Calculated properties

- the reaction Si2H6* → SiH3SiH2* + H* on Si-terminated C54-TiSi2(111) precovered with 15.4 F per nm², 1.36 nm² cell: optB88-vdW//rev-vdW-DF2 (remark: the same calculation in rev-vdW-DF2 missed its lab check on clean surfaces' barriers; the layer has a lower arrangement that the search missed; the surface itself rearranges; counts from the reactant's rearranged layer; the top may be too high, as its layer is in a higher form than the reactant's; may include a further rebuilding of the surface; it binds differently on the clean surface) ETS(covered) − ETS(clean), both relative to the gas phase 1.67 eV
- Rh(CH2CHCH2)(CO)2* → Rh(CH2CHCH)(CO)2* + H* on Si-terminated RhSi(011) (MnP type, b < a < c) with 7.6 I nm⁻² preadsorbed, slab cell with a surface area of 1.58 nm²: rev-vdW-DF2 (remark: this method missed its lab check on clean surfaces' barriers; the layer rearranges into a higher form than its reference, and a lower one may exist; only an estimate, as no saddle converged; it binds differently on the clean surface) ETS(covered) − ETS(clean), both relative to the gas phase 3.54 eV
- decomposition of surface-bound SiH4 to surface-bound SiH3 and H on Si-terminated PtSi(011) (b < a < c) bearing an F precoverage of 10.1 per nm², slab cell with a surface area of 1.58 nm²: RPBE//rev-vdW-DF2 (remark: the layer has a lower arrangement that the search missed; the surface itself rearranges; counts from the reactant's rearranged layer; the top may be too high, as its layer is in a higher form than the reactant's; may include a further rebuilding of the surface; the barrier may be too low, as DFT didn't follow the whole path; it binds differently on the clean surface) ETS(covered) − ETS(clean), both relative to the gas phase 1.00 eV
- the reaction Mo(C6H6)(CO)3* + O* → Mo(CO)3* + cyclo[CH(O)CHCHCHCHCH]* on Mo(110) precovered with 9.1 O per nm², 1.75 nm² cell: RPBE//rev-vdW-DF2 (remark: the path's real top is probably higher; only an estimate, as no saddle converged; the clean surface's cell may differ in width; the clean surface's value is doubtful) ETS(covered) − ETS(clean), both relative to the gas phase 2.33 eV
- reaction Ti(N(CH3)2)2Cl2* → Ti(N(CH3)2)2Cl* + Cl* on Al-terminated Al3Ti(110) precovered with 5.0 C2H5 per nm², slab cell with a surface area of 1.4 nm²: r2SCAN+rVV10//rev-vdW-DF2 (remark: the same calculation in rev-vdW-DF2 missed its lab check on clean surfaces' barriers; only an estimate, as no saddle converged; it binds differently on the clean surface) ETS(covered) − ETS(clean), both relative to the gas phase 1.97 eV
- step Ru(acac)2(CO)2* → Ru(CH3C(O)CHC(CH2)O)(acac)(CO)2* + H* on the (10-15) face of ruthenium precovered by 5.9 O atoms per nm², 1.69 nm² cell, acac: acetylacetonate: r2SCAN+rVV10//rev-vdW-DF2 (remark: the same calculation in rev-vdW-DF2 missed its lab check on clean surfaces' barriers; the layer rearranges into a higher form than its reference, and a lower one may exist; the search may have missed a lower arrangement of the layer; it binds differently on the clean surface) ETS(covered) − ETS(clean), both relative to the gas phase 2.46 eV
- splitting of surface-bound MoBr4 into adsorbed MoBr3 and one bromine adatom on the silicon-terminated (110) face of Mo3Si precovered with 5.9 iodine atoms per square nanometer, slab cell with a surface area of 1.35 nm²: optB88-vdW//rev-vdW-DF2 (remark: the same calculation in rev-vdW-DF2 missed its lab check on clean surfaces' barriers; the clean surface was searched harder than the layer; it binds differently on the clean surface) ETS(covered) − ETS(clean), both relative to the gas phase 3.30 eV
- Ni(CH2CHCH2)2* → Ni(CH2CHCH2)(CH2CHCH)* + H* on Al-precovered Al/Ni-terminated NiAl(110) (12.8 Al/nm²), slab cell with a surface area of 0.94 nm²: RPBE//rev-vdW-DF2 (remark: the surface itself rearranges; it binds differently on the clean surface) ETS(covered) − ETS(clean), both relative to the gas phase -1.16 eV
- reaction Co(Me-amd)2* → Co(CH3NC(CH3)NCH2)(Me-amd)* + H* on Co/Si-terminated CoSi(100) precovered with 2.6 Me-amd per nm², 1.56 nm² cell, Me-amd: N,N'-dimethylacetamidinate: optB88-vdW//rev-vdW-DF2 (remark: the same calculation in rev-vdW-DF2 missed its lab check on clean surfaces' barriers; the surface itself rearranges; the layer rearranges into a higher form than its reference, and a lower one may exist; the clean surface was searched harder than the layer; it binds differently on the clean surface) ETS(covered) − ETS(clean), both relative to the gas phase 3.37 eV
- surface reaction Si2H6(a) → SiH3SiH2(a) + H(a) on the Si termination of NbSi2(10-12) in the presence of 13.7 preadsorbed Si atoms per nm², slab cell with a surface area of 1.53 nm²: optB88-vdW//rev-vdW-DF2 (remark: the same calculation in rev-vdW-DF2 missed its lab check on clean surfaces' barriers; the layer has a lower arrangement that the search missed; it binds differently on the clean surface) ETS(covered) − ETS(clean), both relative to the gas phase 1.01 eV
- splitting of surface-bound AlCl3 into adsorbed AlCl2 and one chlorine adatom on the aluminum-terminated (110) face of Al3Ta precovered with 7.2 bromine atoms per square nanometer, slab cell with a surface area of 1.4 nm²: RPBE//rev-vdW-DF2 (remark: the layer has a lower arrangement that the search missed; the surface itself rearranges; may include a further rebuilding of the surface; it binds differently on the clean surface) ETS(covered) − ETS(clean), both relative to the gas phase 1.88 eV
- reaction H2* → 2 H* on Ru/Si-terminated CsCl-type RuSi(110) precovered with 14.4 H per nm², slab cell with a surface area of 0.97 nm²: RPBE//rev-vdW-DF2 (remark: getting through the layer probably has a higher barrier; it binds differently on the clean surface) ETS(covered) − ETS(clean), both relative to the gas phase 0.23 eV
- the reaction CH3CH(CH3)OH* → CH3CH(CH2)OH* + H* on Ir(111) precovered with 1.9 (Cp) per nm², 1.61 nm² cell: optB88-vdW//rev-vdW-DF2 (remark: the same calculation in rev-vdW-DF2 missed its lab check on clean surfaces' barriers; the layer has a lower arrangement that the search missed; it binds differently on the clean surface; the clean surface's cell may differ in width) ETS(covered) − ETS(clean), both relative to the gas phase 0.24 eV
- reaction Rh(acac)(cod)* → Rh(cyclo[CH2CH2CHCHCH2CHCHCH])(acac)* + H* on Rh(111) precovered with 15.9 Zn per nm², 1.57 nm² cell, acac: acetylacetonate, cod: 1,5-cyclooctadiene: r2SCAN+rVV10//rev-vdW-DF2 (remark: the same calculation in rev-vdW-DF2 missed its lab check on clean surfaces' barriers; the slab's lower magnetic state isn't used; it binds differently on the clean surface) ETS(covered) − ETS(clean), both relative to the gas phase 3.10 eV
- reaction Si3H8* → SiH3SiHSiH3* + H* on Ni-terminated δ-Ni2Si(100) (axes b < a < c) precovered with 13.4 Si per nm², slab cell with a surface area of 1.05 nm²: rev-vdW-DF2 (remark: this method missed its lab check on clean surfaces' barriers; it binds differently on the clean surface) ETS(covered) − ETS(clean), both relative to the gas phase 2.84 eV
- the reaction CoCp(CO)2* → CoCp(CO)* + CO* on Si-terminated CoSi2(111) precovered with 3.4 (Cp) per nm², 1.49 nm² cell: RPBE//rev-vdW-DF2 (remark: the barrier may be far too high, as the path may not begin at the reactant's lowest pose; the layer rearranges into a higher form than its reference, and a lower one may exist; the search may have missed a lower arrangement of the layer; it binds differently on the clean surface) ETS(covered) − ETS(clean), both relative to the gas phase 1.91 eV
- splitting of surface-bound NiCl2 into adsorbed NiCl and one chlorine adatom on the silicon-terminated (111) face of NiSi2 precovered with 15.6 nickel atoms per square nanometer, slab cell with a surface area of 1.15 nm²: rev-vdW-DF2 (remark: this method missed its lab check on clean surfaces' barriers; the clean surface's value is doubtful) ETS(covered) − ETS(clean), both relative to the gas phase -0.08 eV
- the reaction Cu(hfac)(cod)* → Cu(CF3C(O)CC(CF3)O)(cod)* + H* on Al-terminated θ-CuAl2(001) precovered with 3.8 CH3 per nm², 1.83 nm² cell, cod: 1,5-cyclooctadiene, hfac: hexafluoroacetylacetonate: rev-vdW-DF2 (remark: this method missed its lab check on clean surfaces' barriers; the surface itself rearranges; the search may have missed a lower arrangement of the layer; the clean surface was searched harder than the layer; the clean surface's value is doubtful; it binds differently on the clean surface) ETS(covered) − ETS(clean), both relative to the gas phase 0.28 eV
- SiH2Cl2* → SiHCl2* + H* on Ni/Si-terminated NiSi(111) with 1.3 iPr-amd per nm², 1.54 nm² cell, iPr-amd: N,N'-diisopropylacetamidinate: r2SCAN+rVV10//rev-vdW-DF2 (remark: the same calculation in rev-vdW-DF2 missed its lab check on clean surfaces' barriers; the saddle is mainly another motion than the bond's breaking; the clean surface's cell may differ in width) ETS(covered) − ETS(clean), both relative to the gas phase -0.10 eV